SnSe₂ (Pbca) | WC | mean density of states in a window of roughly ±0.4 eV centred on EF 0.357 states/eV per atom
Ag2Sn3Pb (Pn-3m) | SCAN+rVV10 (remark: doubtful) | mean density of states in a window of roughly ±0.4 eV centred on EF 0.570 states/eV per atom
AlPd₃ (Pm3̄m) | r²SCAN | mean density of states in a window of roughly ±0.4 eV centred on EF 0.680 states/eV per atom
VSSe (Cm), spins ferromagnetic | rev-vdW-DF2 | mean density of states in a window of roughly ±0.4 eV centred on EF 0.547 states/eV per atom | near-EF spin polarization -17.31 % | largest single-site spin moment (m_max) 0.766 Bohr magnetons
TiNbC (P3̄m1), P-3m1 order with 12% unlike pairs | HISS | mean density of states in a window of roughly ±0.4 eV centred on EF 0.425 states/eV per atom
CaLaPt2Ni6B2 (P6/mmm), -1% biaxial strain in the (0001) plane | r²SCAN | mean density of states in a window of roughly ±0.4 eV centred on EF 0.408 states/eV per atom | E_strain 2.742 meV per atom | average in-plane stress (tensile positive) -3.299 GPa
Ru₂NiCuAl₂ (P4mm), +1% uniaxial strain along [100] | PBEsol | mean density of states in a window of roughly ±0.4 eV centred on EF 0.854 states/eV per atom | E_strain 0.515 meV per atom | uniaxial stress (tension positive) 1.355 GPa
ZrTiFe2Ir2Ga2 (P-4m2), P-4m2 order with 100% unlike pairs | LDA | mean density of states in a window of roughly ±0.4 eV centred on EF 0.382 states/eV per atom
IrTl₂SbO₈ (Cmmm) | PBEsol | mean density of states in a window of roughly ±0.4 eV centred on EF 0.283 states/eV per atom | near-EF spin polarization 24.98 % | largest single-site spin moment (m_max) 0.668 Bohr magnetons
AsO₂ (Pmna), at 6 GPa | LDA | mean density of states in a window of roughly ±0.4 eV centred on EF 0.023 states/eV per atom
Mg4Ti4FeRu3Ni4 (P-43m) | r²SCAN | mean density of states in a window of roughly ±0.4 eV centred on EF 0.410 states/eV per atom
FePt2Zn (Pmmm), spins up-up-down | HISS | mean density of states in a window of roughly ±0.4 eV centred on EF 0.206 states/eV per atom | near-EF spin polarization -0.83 % | largest single-site spin moment (m_max) 3.592 Bohr magnetons | energy relative to the FM-initialized state 51.77 meV per Fe atom
ordered Ta₈Al₀.₅Ga₀.₅ (C2/m), at 5 GPa | PBEsol | mean density of states in a window of roughly ±0.4 eV centred on EF 0.924 states/eV per atom
Ba₆Bi₃Se₂ (I4/mmm) | BEEF-vdW | mean density of states in a window of roughly ±0.4 eV centred on EF 0.407 states/eV per atom
ordered Ni₅Sn₀.₅Si₀.₅Se₂ (Cmmm), -0.8% uniaxial strain along [001] | r2SCAN+rVV10 | mean density of states in a window of roughly ±0.4 eV centred on EF 0.571 states/eV per atom | E_strain 0.346 meV per atom | uniaxial stress (tension positive) -1.016 GPa
Y₆N₅F (C2/m), -1% biaxial strain in the (001) plane | optB88-vdW | mean density of states in a window of roughly ±0.4 eV centred on EF 0.206 states/eV per atom
Ga₂Al₃O₈ (C2/m) | PBEsol | mean density of states in a window of roughly ±0.4 eV centred on EF 0.384 states/eV per atom
Zr2WTi2C5 (R-3m) | vdW-DF3-opt1 | mean density of states in a window of roughly ±0.4 eV centred on EF 0.263 states/eV per atom
Ta2VFe3 (P63/mmc) | PBEsol | mean density of states in a window of roughly ±0.4 eV centred on EF 1.312 states/eV per atom | near-EF spin polarization -11.62 % | largest single-site spin moment (m_max) 0.901 Bohr magnetons
PdPt₃Se₈ (R3̄), +0.8% biaxial strain in the (0001) plane | GFN1-xTB (tight binding) | mean density of states in a window of roughly ±0.4 eV centred on EF 0.474 states/eV per atom | E_strain 0.914 meV per atom | average in-plane stress (tensile positive) 0.826 GPa
ordered W₀.₅Mo₀.₅P₁.₂₅As₀.₇₅ (Cm) | PBEsol | mean density of states in a window of roughly ±0.4 eV centred on EF 0.220 states/eV per atom
Sr₃Ta₂TiO₉ (P3̄m1), -1.6% uniaxial strain along [11-20] | r²SCAN | mean density of states in a window of roughly ±0.4 eV centred on EF 0.228 states/eV per atom | E_strain 2.452 meV per atom | uniaxial stress (tension positive) -3.867 GPa
V12Cu3Ni (I4/mmm) | LDA | mean density of states in a window of roughly ±0.4 eV centred on EF 1.092 states/eV per atom
Sb₄S₃ (R3̄m), -0.5% biaxial strain in the (0001) plane | r2SCAN+D3(BJ) | mean density of states in a window of roughly ±0.4 eV centred on EF 0.095 states/eV per atom | E_strain 0.349 meV per atom | average in-plane stress (tensile positive) -0.465 GPa
Cd₃SeTe₂ (P3̄m1), on the lattice of Sn3SeTe2 | r2SCAN-L | mean density of states in a window of roughly ±0.4 eV centred on EF 0.405 states/eV per atom
Hg5Mg2S7 (R-3m) | PBEsol (remark: doubtful) | mean density of states in a window of roughly ±0.4 eV centred on EF 0.307 states/eV per atom
Ni₃P (I4̄), +1.2% uniaxial strain along [001] | MS2 | mean density of states in a window of roughly ±0.4 eV centred on EF 0.633 states/eV per atom
TeSe₂ (Pa3̄) | r2SCAN+D3(BJ) | mean density of states in a window of roughly ±0.4 eV centred on EF 0.315 states/eV per atom | energy difference ΔE with respect to the P41212 phase 63.10 meV per atom
MoGa2 (P6222) | r²SCAN | mean density of states in a window of roughly ±0.4 eV centred on EF 0.381 states/eV per atom
NiRuAl₃ (I4mm) | r2SCAN+rVV10 | mean density of states in a window of roughly ±0.4 eV centred on EF 0.276 states/eV per atom | energy relative to the Cmmm ordering -48.46 meV per atom
NiCo2Al3 (I4/mmm) | LDA | mean density of states in a window of roughly ±0.4 eV centred on EF 0.566 states/eV per atom | largest single-site spin moment (m_max) 0.000 Bohr magnetons
Zr₆FeGa₅ (Immm) | PBEsol | mean density of states in a window of roughly ±0.4 eV centred on EF 0.739 states/eV per atom | near-EF spin polarization 5.42 % | G_VRH 46.66 GPa | Young's modulus (Voigt–Reuss–Hill average) 123.5 GPa | largest single-site spin moment (m_max) 1.714 Bohr magnetons | VRH Poisson's ratio 0.323